{"compound": "MgHfN2", "space_group": "I4_1/amd", "method": "a calculation of effective masses (r²SCAN on HSE06's structure, without spin-orbit coupling)", "average hole effective mass [m_0]": 0.63, "minimum eigenvalue of the hole effective-mass tensor [m_0]": 0.59, "maximum eigenvalue of the hole effective-mass tensor [m_0]": 0.73, "valence-band DOS effective mass [m_0]": 1.36, "vertical energy spacing from the valence band edge to the next band below [eV]": 0.00, "minimum VB1–VB2 splitting over states near the VBM [eV]": 0.00}
{"compound": "NbNiSi", "space_group": "Pnma", "method": "r²SCAN+rVV10", "magnetization M [μ_B/atom]": 0.00}
{"compound": "Zn2WO4", "space_group": "C2/c", "system": "Cu_Zn defect", "method": "the study of a defect (r²SCAN, along one configuration coordinate)", "full width at half height of the defect luminescence band at room temperature [eV]": 0.31, "Huang-Rhys factor of the defect": 6.8}
{"compound": "LaNiSn", "space_group": "Pnma", "method": "PBEsol", "magnetization M [μ_B/atom]": 0.00}
{"compound": "NiSiO3", "space_group": "C2/c", "system": "(110) slab", "method": "r2SCAN", "ionization potential (IP) [eV]": 6.73}
{"compound": "HgGaSbTe", "space_group": "Pmn21", "method": "r²SCAN+rVV10", "compression modulus [GPa]": 45}
{"compound": "CsBa3Ga5Se10Cl2", "space_group": "P1", "method": "HSE06", "calculated E_gap [eV]": 3.37}
{"compound": "Cu3SbSe3", "space_group": "Pnma", "method": "r2SCAN", "compression modulus [GPa]": 58}